DFT results

Calculations on W₇Ta (space group P4/mmm) ((100) plane strained biaxially by +2%) with PET-MAD-S 1.6 (machine-learned potential) yield a mean atomic volume of 16.6 A^3/atom.

With HSE12, we obtain for AuPd2CuSn2 (space group P3m1) (+1% uniaxial strain along [1-100]) a mean atomic volume of 16.9 A^3/atom.